Computed values

We ran PBEsol on Ti2TaSb (P4/mmm) and found that its C13 is 89.10 GPa, its C33 is 289.6 GPa, its C44 is 86.53 GPa, its Poisson's ratio νH in the Hill approximation is 0.271, its longitudinal wave speed cL in a polycrystal is 5.207 km/s and its vt (polycrystal) is 2.919 km/s. When AuYSi (P-6m2) is calculated with PBEsol (remark: doubtful: it relaxed to a cell whose proportions differ from the given one's by over 8%), the C13 is 86.14 GPa, the C33 is 72.44 GPa, the C44 is 62.91 GPa, the Poisson's ratio νH in the Hill approximation is 0.286, the longitudinal wave speed cL in a polycrystal is 4.229 km/s and the vt (polycrystal) is 2.316 km/s. We ran PBEsol on ordered ZnSe0.25Te0.75 (P3m1) and found that its C13 is 29.62 GPa, its C33 is 104.4 GPa, its C44 is 20.04 GPa and its Poisson's ratio νH in the Hill approximation is 0.301. We ran r2SCAN on Ni5Fe (P4/mmm) and found that its C13 is 163.6 GPa, its C33 is 304.7 GPa, its C44 is 134.4 GPa, its max. atomic spin moment ms is 2.966 μB, its Poisson's ratio νH in the Hill approximation is 0.294 and its longitudinal wave speed cL in a polycrystal is 6.192 km/s. When FeNaH3 (P63/mmc) is calculated with PBEsol, the C13 is 5.14 GPa, the C33 is 227.9 GPa, the C44 is 7.20 GPa, the max. atomic spin moment ms is 1.577 μB and the Poisson's ratio νH in the Hill approximation is 0.276. When GaCa2Sr (P4/mmm) is calculated with PBEsol, the C13 is 16.07 GPa, the C33 is 33.53 GPa, the C44 is 14.86 GPa, the Poisson's ratio νH in the Hill approximation is 0.243, the longitudinal wave speed cL in a polycrystal is 3.780 km/s and the vt (polycrystal) is 2.201 km/s. We ran PBEsol on TlLaSSe (R3m) and found that its C13 is 29.42 GPa, its C33 is 57.10 GPa, its C44 is 24.35 GPa, its Poisson's ratio νH in the Hill approximation is 0.282, its longitudinal wave speed cL in a polycrystal is 3.297 km/s and its vt (polycrystal) is 1.816 km/s. We ran PBEsol on Al2Zn3Se6 (R3) and found that its C13 is 23.41 GPa, its C33 is 102.4 GPa, its C44 is 21.71 GPa and its Poisson's ratio νH in the Hill approximation is 0.270. When Bi2YLa (R-3m) is calculated with PBEsol, the C13 is 44.21 GPa, the C33 is 79.19 GPa, the C44 is 46.79 GPa, the Poisson's ratio νH in the Hill approximation is 0.273, the longitudinal wave speed cL in a polycrystal is 3.423 km/s and the vt (polycrystal) is 1.912 km/s. We ran PBEsol on Ru2RhPt (P4mm) and found that its C13 is 218.7 GPa, its C33 is 503.8 GPa, its C44 is 200.6 GPa, its Poisson's ratio νH in the Hill approximation is 0.260, its longitudinal wave speed cL in a polycrystal is 6.094 km/s and its vt (polycrystal) is 3.469 km/s. We ran PBEsol on Co2Fe6N (I4/mmm) and found that its C13 is 179.8 GPa, its C33 is 347.4 GPa, its C44 is 118.2 GPa, its max. atomic spin moment ms is 2.297 μB, its Poisson's ratio νH in the Hill approximation is 0.298 and its longitudinal wave speed cL in a polycrystal is 6.252 km/s. When InTeS2 (R-3m) is calculated with PBEsol, the C13 is 40.41 GPa, the C33 is 214.2 GPa, the C44 is 5.44 GPa, the Poisson's ratio νH in the Hill approximation is 0.413, the longitudinal wave speed cL in a polycrystal is 3.889 km/s and the vt (polycrystal) is 1.496 km/s. We ran PBEsol on CuCaAs (P-6m2) and found that its C13 is 25.93 GPa, its C33 is 105.3 GPa, its C44 is 31.49 GPa, its Poisson's ratio νH in the Hill approximation is 0.250, its longitudinal wave speed cL in a polycrystal is 5.059 km/s and its vt (polycrystal) is 2.920 km/s. When Cd2Pb4Se5Te (P-3m1) is calculated with optB88-vdW, the C13 is 35.31 GPa, the C33 is 72.79 GPa, the C44 is 28.97 GPa, the Poisson's ratio νH in the Hill approximation is 0.291, the longitudinal wave speed cL in a polycrystal is 3.260 km/s and the vt (polycrystal) is 1.769 km/s. When Lu2Ba3O6 (I4/mmm) is calculated with PBEsol, the C13 is 61.53 GPa, the C33 is 147.3 GPa, the C44 is 38.56 GPa, the Poisson's ratio νH in the Hill approximation is 0.315, the longitudinal wave speed cL in a polycrystal is 4.537 km/s and the vt (polycrystal) is 2.360 km/s. When Fe2AgAl3 (P4/mmm) is calculated with PBEsol, the C13 is 117.9 GPa, the C33 is 166.1 GPa, the C44 is 89.92 GPa, the max. atomic spin moment ms is 0.421 μB, the Poisson's ratio νH in the Hill approximation is 0.289 and the longitudinal wave speed cL in a polycrystal is 6.207 km/s. We ran PBEsol on Co3RuNb2 (P63/mmc) and found that its C13 is 183.4 GPa, its C33 is 403.6 GPa, its C44 is 79.38 GPa, its max. atomic spin moment ms is 0.329 μB, its Poisson's ratio νH in the Hill approximation is 0.330 and its longitudinal wave speed cL in a polycrystal is 6.345 km/s. We ran PBEsol on ZnPt2Sc (I-4m2) and found that its C13 is 134.2 GPa, its C33 is 248.1 GPa, its C44 is 68.36 GPa, its Poisson's ratio νH in the Hill approximation is 0.357, its longitudinal wave speed cL in a polycrystal is 4.299 km/s and its vt (polycrystal) is 2.025 km/s. When Ti2Fe3As2 (R3m) is calculated with vdW-DF2, the C13 is 100.3 GPa, the C33 is 241.6 GPa, the C44 is 72.58 GPa and the Poisson's ratio νH in the Hill approximation is 0.286. When Zn4BeS5 (I-4m2) is calculated with PBEsol, the C13 is 66.29 GPa, the C33 is 117.3 GPa, the C44 is 52.11 GPa, the Poisson's ratio νH in the Hill approximation is 0.297, the longitudinal wave speed cL in a polycrystal is 5.825 km/s and the vt (polycrystal) is 3.131 km/s. When AuPd2Ba (R-3m) is calculated with PBEsol, the C13 is 13.95 GPa, the C33 is 89.42 GPa, the C44 is 6.40 GPa and the Poisson's ratio νH in the Hill approximation is 0.323. We ran PBEsol on InTa3 (P4/mmm) and found that its C13 is 126.6 GPa, its C33 is 216.5 GPa, its C44 is 103.5 GPa, its Poisson's ratio νH in the Hill approximation is 0.295, its longitudinal wave speed cL in a polycrystal is 4.311 km/s and its vt (polycrystal) is 2.322 km/s. When Al2Cr (I41/amd) is calculated with PBEsol, the C13 is 86.65 GPa, the C33 is 163.7 GPa, the C44 is 102.0 GPa, the max. atomic spin moment ms is 2.104 μB, the Poisson's ratio νH in the Hill approximation is 0.232 and the longitudinal wave speed cL in a polycrystal is 7.259 km/s. When Li2RaSnSe4 (I-42m) is calculated with PBEsol, the C13 is 22.82 GPa, the C33 is 42.30 GPa, the C44 is 15.28 GPa, the Poisson's ratio νH in the Hill approximation is 0.294, the longitudinal wave speed cL in a polycrystal is 3.287 km/s and the vt (polycrystal) is 1.776 km/s. When PtCo4Fe (P6/mmm) is calculated with r2SCAN, the C13 is 126.5 GPa, the C33 is 378.2 GPa, the C44 is 4.75 GPa, the max. atomic spin moment ms is 3.069 μB, the Poisson's ratio νH in the Hill approximation is 0.406 and the longitudinal wave speed cL in a polycrystal is 4.744 km/s. When Mo2Nb (I4/mmm) is calculated with optPBE-vdW, the C13 is 142.9 GPa, the C33 is 389.2 GPa, the C44 is 79.32 GPa, the Poisson's ratio νH in the Hill approximation is 0.316, the longitudinal wave speed cL in a polycrystal is 6.113 km/s and the vt (polycrystal) is 3.171 km/s. We ran PBEsol on CdHgZn6Se8 (P-42m) and found that its C13 is 51.48 GPa, its C33 is 81.04 GPa, its C44 is 33.14 GPa and its Poisson's ratio νH in the Hill approximation is 0.327. When Ni2PtCo (P4/mmm) is calculated with HSE06 (remark: doubtful: the cell isn't fully relaxed), the C13 is 123.0 GPa, the C33 is 237.8 GPa, the C44 is 105.6 GPa, the max. atomic spin moment ms is 2.509 μB and the Poisson's ratio νH in the Hill approximation is 0.299. When Al2AuAgO4 (P-6m2) is calculated with PBEsol, the C13 is 89.81 GPa, the C33 is 502.9 GPa, the C44 is 26.35 GPa and the Poisson's ratio νH in the Hill approximation is 0.331. We ran PBEsol on ZrLa2SrO6 (R3) and found that its C13 is 66.77 GPa, its C33 is 116.8 GPa, its C44 is 45.53 GPa and its Poisson's ratio νH in the Hill approximation is 0.312. When Pt3PdCo8Ni4 (P3m1) is calculated with PBEsol, the C13 is 141.8 GPa, the C33 is 413.7 GPa, the C44 is 81.29 GPa, the max. atomic spin moment ms is 1.797 μB, the energy relative to the composition-weighted average of NiCo2Pd and NiCo2Pt in their P3m1 forms is -2.226 meV atom⁻¹ and the Poisson's ratio νH in the Hill approximation is 0.305. We ran PBEsol on ZnPt5Co4 (P4/mmm) and found that its C13 is 183.8 GPa, its C33 is 324.8 GPa, its C44 is 125.4 GPa, its max. atomic spin moment ms is 1.920 μB and its Poisson's ratio νH in the Hill approximation is 0.302.